Calculated properties

Calculations on InCo2Mn (Fm-3m, No. 225) with LDA yield a N(E) within ~0.4 eV of E_F of 0.886 states/eV per atom, a spin polarisation in the vicinity of the Fermi level of 37.44 %, a max. atomic spin moment m_s of 2.757 μ_B, a MAE per atom (> 0 for easy axis) of 0.000 meV/atom, an E_MCA/V (easy axis positive) of 0.000 MJ/m³ and an orbital magnetic moment of the most magnetic element of 0.024 μ_B.
Calculations on Sn2Pb8S8TeSe (Amm2, No. 38) with GGA-PBEsol (remark: doubtful: the cell and its end members may not have kept one structure) yield a mixing enthalpy with respect to I4mm Pb4SnS4Se and I4mm Pb4SnS4Te of 5.294 meV/atom.
With r2SCAN+SOC, we obtain for BiNiLa (P63/mmc, No. 194) a N(E) within ~0.4 eV of E_F of 0.502 states/eV per atom.
Calculations on Cd3Mg2STe4 (R3m, No. 160) with TM yield an electron effective mass of 0.14 m₀.
With r²SCAN, we obtain for Cr substituting for Hg in Cu2HgSnTe4 (I-42m) (1 in 4) a substitution energy of 0.2 eV.
Calculations on NiCoRuV (Pmmm, No. 47) with MACE-MPA-0 (machine-learned potential) yield a compression modulus of 248 GPa.
Calculations on Co_V in Rh3V (Pm-3m, No. 221) (1 in every 8 substituted) with r²SCAN yield a N(E) within ~0.4 eV of E_F of 0.746 states/eV per atom, a spin polarisation in the vicinity of the Fermi level of -0.67 %, a total spin moment m_s of the cell of 3.981 μ_B and a max. atomic spin moment m_s of 2.348 μ_B.
With MS-PBEl, we obtain for Ta2Si(100) surface (Pnma, No. 62) (6.7-Å-thick slab) a N(E) within ~0.2 eV of E_F of 0.728 states/eV per atom.
Calculations on BaSrHfSe4 (Pm) with MACE-MPA-0+D3(BJ) (machine-learned potential) (remark: doubtful: the cell and its end members may not have kept one structure) yield a mixing enthalpy with respect to P21/m Ba2HfSe4 and P21/m Sr2HfSe4 of 12.57 meV/atom.
With r2SCAN+SOC, we obtain for RuSrSi3 (I4mm, No. 107) a N(E) within ~0.4 eV of E_F of 0.468 states/eV per atom.
Calculations on a two-dimensional structure of VSCl (C2/m, No. 12) (2-layer-thick film) with HSE06+D3(BJ) (remark: doubtful: this k-mesh is coarse for a metal) yield an electron affinity (EA) of 5.0 eV.
With GGA-PBEsol, we obtain for Vac_Ti (q = 0) (site 1 of 2) in AlGaCu2Co2Ti2 (P-4m2, No. 115) (32-atom cell, μ_i = μ_i(pure element)) a defect formation enthalpy ΔH_f of 1.5 eV.
Calculations on AgYSe2(001) surface (P-421m, No. 113) (12.8-Å-thick slab) with HSE06 yield a computed E_gap of 2.4 eV.
Calculations on Th_Ce in CuCeCsS3 (Cmcm, No. 63) (1 in every 6 substituted) with HISS yield a computed largest spacing between adjacent energy levels near the Fermi level of 2.307 eV and a computed energy of the lowest unoccupied state relative to the highest occupied state of 2.307 eV.
With r²SCAN, we obtain for Ni3Ti7(10-10) surface (P63mc, No. 186) (13.5-Å-thick slab) a surface energy γ of 2.1 J/m².
With r²SCAN, we obtain for TiHfSi(010) surface (Pnma, No. 62) (3.6-Å-thick slab) a surface energy γ of 2.3 J/m².
With HSE06+D3(BJ), we obtain for S_Br (q = 0) in AlSBr (C2/m, No. 12) (36-atom host supercell) a computed largest spacing between adjacent energy levels near the Fermi level of 3.551 eV, a computed energy of the lowest unoccupied state relative to the highest occupied state of 0.119 eV, a total spin moment m_s of the cell of 1 μ_B and a max. atomic spin moment m_s of 0.470 μ_B.
Calculations on RhFeTi4(101) surface (P4/mmm, No. 123) (11.4-Å-thick slab) with BEEF-vdW yield a computed E_gap of 0.0 eV.
Calculations on Te_Pb (q = 0) (next to 2 S and 4 Te) in Pb2STe (P-1, No. 2) (32-atom host supercell) with M06-SX yield a computed largest spacing between adjacent energy levels near the Fermi level of 0.811 eV and a computed energy of the lowest unoccupied state relative to the highest occupied state of 0.811 eV.
Calculations on Vac_Cu (q = 0) (next to 8 Al and 3 Ru) in Al6Cu2CoRu (P3m1, No. 156) (40-atom host supercell) with HSE06 yield a N(E) within ~0.4 eV of E_F of 0.322 states/eV per atom.
With MACE-MPA-0 (machine-learned potential), we obtain for Al5Ni2Co2Rh (P4/mmm, No. 123) an elastic stiffness constant C44 of 121.0 GPa, a ν (Hill average) of 0.282, an isotropic aggregate V_P of 6.911 km/s, a polycrystalline transverse sound velocity of 3.811 km/s and an elastic-constant Debye temperature T_D of 549.9 K.
Calculations on the (10-10) surface of Pb5SnS4Se2 (P-3m1) (10.9 Å film) with SOGGA yield an E_vac − E_VBM of 4.7 eV.
Calculations on B_C in AlZrSc2C (P4/mmm, No. 123) (1 in every 6 substituted) with r²SCAN yield an a of 4.491 Å, a c of 4.571 Å, an average distance from the dopant site to its 6 nearest neighbors of 2.291 Å and a per-atom volume change ΔV/V_0 of 1.311 %.
Calculations on Pb_In (next to 2 In and 8 Sb) in In6AsSb5 (P4mm, No. 99) (1 in every 12 substituted) with PET-MAD-S 1.6 (machine-learned potential) yield a substitution energy of 0.0 eV.